Hf2Mn3Ge (P63/mmc) was studied in GGA-PBEsol, where its electronic DOS in a window of about ±0.4 eV centered on the Fermi energy equals 1.084 states/eV per atom, its spin polarization ratio near the Fermi energy equals 27.78 % and its maximum spin magnetic moment on a single atom equals 0.411 μB.

Within BEEF-vdW, Zr2GaC (R3m) is found to have an electronic DOS in a window of about ±0.4 eV centered on the Fermi energy of 0.447 states/eV per atom.

A (11-20) slab of LaZnAsN (P63mc) (10.0 Å thick film) was studied in LDA, where its electronic DOS in a window of about ±0.2 eV centered on the Fermi energy equals 0.746 states/eV per atom.

ordered MoSe0.5Te1.5 (C2/m) was studied in LDA (remark: doubtful: it includes the strain energy of another functional's geometry), where its formation energy per atom equals -0.4 eV atom⁻¹.

RuNiCu2 (R3m) was studied in GGA-PBEsol, where its elastic Debye temperature θD equals 434.1 K.

Neutral antisite Ir on the Mg sublattice (IrMg) in MgTiIrRh (F-43m) (32-site supercell, all Δμ = 0 relative to the elemental phases) was studied in MACE-MPA-0 (machine-learned potential), where its formation energy equals 2.1 eV.

Within EAM (force field), Ag7CuAu (Cm) is found to have a bulk elastic modulus of 111 GPa.

The (010) surface of ReFeP (Pnma) (3.7 Å film) was studied in GGA-PBEsol, where its total magnetic moment per atom equals 0.8 μB per atom.